Simulation summary

When BaGdS2 in R-3m is calculated with PET-OMat-S (machine-learned potential), the volume is 26.9 Å³/atom.
When Hf1 Ir1 Mn1 Rh1 in F-43m, no. 216 is calculated with PET-OMat-S (machine-learned potential), the shear modulus (Hill average) is 55.94 GPa, the Young's modulus (Hill average) is 151.9 GPa, the elastic constant C11 is 212.3 GPa, the elastic constant C12 is 161.7 GPa, the elastic constant C44 is 94.39 GPa and the Poisson's ratio (Hill average) is 0.358.